DFT results

Within rev-vdW-DF2, CHCHC adsorbed on Rh(111) precovered with 4.0 CH3C per nm² (1.01 nm² cell) is found to have a q_ads (Bader) of -0.54 e, a work function change upon adsorption, ΔΦ of -0.20 eV and a highest adsorbate normal-mode frequency (harmonic approximation) of 2996 1/cm.

EtOH adsorbed on bare MgO(100) (coverage 0.71 per nm², intact) was studied in r²SCAN+rVV10, where its adsorbate net charge from Bader analysis equals -0.08 e and its vacuum-level change caused by the adsorbate equals -0.11 eV.

Within rev-vdW-DF2, CH2OH on N/Ti-terminated TiN(100) is found to have a q_ads (Bader) of -0.57 e, an adsorption-induced work function change at a coverage of one adsorbate per 1.07 nm² of -0.06 eV and a highest adsorbate normal-mode frequency (harmonic approximation) of 3657 1/cm.

Within rev-vdW-DF2, Co(CO)3 adsorbed on Co(0001) (remark: a ligand is bound by another atom than usual) is found to have a q_ads (Bader) of -1.05 e, an adsorption-induced work function change at a coverage of one adsorbate per 0.85 nm² of 0.43 eV and a highest adsorbate normal-mode frequency (harmonic approximation) of 1790 1/cm.

BI3 adsorbed on α-cristobalite SiO2(101) with 4.9 single silanols per nm² (coverage 0.61 per nm², intact) was studied in r²SCAN+rVV10, where its adsorbate net charge from Bader analysis equals 0.10 e and its vacuum-level change caused by the adsorbate equals 0.35 eV.

CH3CH(CH2)NC(CH3)NCH(CH3)CH3 on Al/Co-terminated CoAl(110) was studied in rev-vdW-DF2, where its q_ads (Bader) equals -1.82 e, its adsorption-induced work function change at a coverage of one adsorbate per 1.6 nm² equals -0.87 eV and its highest adsorbate normal-mode frequency (harmonic approximation) equals 3029 1/cm.

CF2C(O)CHC(CF3)O* on Ru(0001) was studied in rev-vdW-DF2, where its q_ads (Bader) equals -1.18 e, its adsorption-induced work function change at a coverage of one adsorbate per 1.59 nm² equals 0.17 eV and its highest adsorbate normal-mode frequency (harmonic approximation) equals 3092 1/cm.

Within rev-vdW-DF2, Al(N(CH3)2)2 adsorbed on Al-terminated γ-TiAl(110) is found to have a q_ads (Bader) of -0.80 e, an adsorption-induced work function change at a coverage of one adsorbate per 1.37 nm² of -0.84 eV and a highest adsorbate normal-mode frequency (harmonic approximation) of 2986 1/cm.